## WMoS4 in Cm, -1.2% biaxial strain in the (100) plane
r2SCAN+D3(BJ) results
longest Mo bond length in the first coordination shell: 2.400 Å
(100) out-of-plane strain: 0.638 %

## W$_5$Mo in No. 65
DFT-PBE results
longest Mo bond length in the first coordination shell: 2.760 Å

## ordered W$_{0.25}$Mo$_{0.75}$Se$_2$ in No. 25, (010)-plane biaxial strain: -3.6%
rev-vdW-DF2 results
longest Mo bond length in the first coordination shell: 2.520 Å
(010) out-of-plane strain: 1.808 %

## W$_2$MoO$_9$ in No. 65, (001)-plane biaxial strain: +0.8%
DFT-PBEsol results
longest Mo bond length in the first coordination shell: 1.910 Å
(001) out-of-plane strain: -0.089 %